crystal, system, theory, remark, density of states at the Fermi level in cation plane 13 [per eV per cation], density of states at the Fermi level in cation plane 14 [per eV per cation], density of states at the Fermi level in cation plane 15 [per eV per cation], density of states at the Fermi level in cation plane 16 [per eV per cation], density of states at the Fermi level in cation plane 17 [per eV per cation], density of states at the Fermi level in cation plane 18 [per eV per cation]
a shorted capacitor of tetragonal (P4mm) BaTiO3 (001) between SrO-ended SrRuO3(001) electrodes, "21 cation planes thick, ending in TiO2, cubic perovskite SrRuO3 strained to fit the film, abrupt single-domain model, planes counted from the interface that the polarization points away from", r²SCAN+rVV10, not checked against measurements, 1.3e-06, 1.1e-07, 1.9e-05, 1.7e-06, 0.00028, 3e-05